Simulation summary

crystal & case & functional & remark & result \\
\hline
V_O + 2 H near the a-La₂O₃/a-HfO₂ interface & z = 0.5 Å into amorphous HfO₂, with z = 0 at interface 1 & TASK & one site in one model; a metastable level in HSE06; the same calculation in HSE06 missed its lab check & trap energy E_T − E_V for the 0/-1 transition, with respect to the a-La₂O₃ valence band 3.74 eV \\
V_O + 2 H near the a-La₂O₃/a-SiO₂ interface & z = 0.5 Å into amorphous La₂O₃, with z = 0 at interface 1 & DFT (r2SCAN) & one site in one model; a metastable level in HSE06; the passivant doesn't stay bonded at the defect; includes a wider rearrangement of the stack; an unsure charge correction; the same calculation in HSE06 missed its lab check & trap energy E_T − E_V for the +4/+3 transition, with respect to the a-La₂O₃ valence band 2.98 eV; trap energy E_T − E_V for the +3/+2 transition, with respect to the a-La₂O₃ valence band 0.52 eV \\